Computed values

## CsCl-type YSb [Pm-3m], (111) surface
r2SCAN+rVV10 results
remark: perhaps lowered by a distortion
surface energy σ: 0.67 J m⁻²

## TiZrN [Pmmn], (101) face
r2SCAN results
surface energy σ: 1.93 J m⁻²

## FeB<sub>2</sub> [Pmmn], (110) face
r2SCAN results
surface energy σ: 2.47 J m⁻²

## Zn<sub>2</sub>Si<sub>2</sub>Sb<sub>3</sub>P [C2], (11-1) face
r2SCAN results
surface energy σ: 0.65 J m⁻²

## V<sub>3</sub>Ta<sub>2</sub>Ge [P6<sub>3</sub>/mmc], (21-30) face
r2SCAN results
surface energy σ: 2.59 J m⁻²

## MgGeTeO<sub>6</sub> [P4<sub>2</sub>nm], (111) face
r2SCAN results
remark: may be polar
surface energy σ: 1.47 J m⁻²

## Sr2ZnMoO6 [P21/c], (010) surface
r2SCAN results
surface energy σ: 0.92 J m⁻²

## InZn<sub>2</sub>PN<sub>4</sub> [Pmn2<sub>1</sub>], (120) face
r2SCAN results
surface energy σ: 1.42 J m⁻²

## Al<sub>8</sub>Cd<sub>8</sub>Sb<sub>7</sub>PTe<sub>8</sub> [P1], (01-2) face
r2SCAN results
surface energy σ: 0.52 J m⁻²

## PdOsNb<sub>6</sub> [I4/mmm], (101) face
r2SCAN results
surface energy σ: 2.37 J m⁻²

## Ag<sub>3</sub>La<sub>20</sub>RbS<sub>32</sub> [I-4], (312) face
r2SCAN results
surface energy σ: 0.65 J m⁻²

## Ti<sub>4</sub>GeC<sub>3</sub> [P6<sub>3</sub>/mmc], (0001) face
r2SCAN results
surface energy σ: 2.61 J m⁻²